- Mo in Im-3m, randomly placed Pd atoms on Mo sites, 12.0 per 100 lattice sites: r2SCAN on PBEsol geometries density of states at the Fermi level 0.70 states/(eV atom)
- EtOH adsorbed on fluorinated α-Al2O3(1-102), with 8.2 terminal F and 8.2 bridging F per nm², molecular adsorbate, areal density 0.82 nm⁻²: r2SCAN+rVV10 (remark: the surface is metastable, as it has a lower form; a bond of the surface opens) surface distortion energy 1.03 eV, E(adsorbate in adsorbed geometry) − E(relaxed free adsorbate) 0.12 eV, adsorbate-slab interaction energy, excluding deformation energies -3.50 eV, nonlocal dispersion contribution to the adsorption energy -0.21 eV